DFT results

[r2SCAN+rVV10] one Ag atom on free-standing pristine monolayer 1T-ZrS2, where it lands (remark: the spin state depends on the k-mesh): local magnetic moment on the Ag atom from Hirshfeld partitioning = 0.01 Bohr magnetons, total spin magnetic moment = 1 Bohr magnetons
[r2SCAN+rVV10] single Ag adatom on a free-standing pristine InSe monolayer, where it lands (remark: the spin state depends on the k-mesh): local magnetic moment on the Ag atom from Hirshfeld partitioning = 0.25 Bohr magnetons, total spin magnetic moment = 1 Bohr magnetons
[r2SCAN+rVV10] single Ag atom on free-standing ML 1T-HfSe2 with a top-bottom Se vacancy pair at the shortest possible separation, at the transition state for passing through (remark: the spin state depends on the k-mesh): local magnetic moment on the Ag atom from Hirshfeld partitioning = 0.01 Bohr magnetons, total spin magnetic moment = 1 Bohr magnetons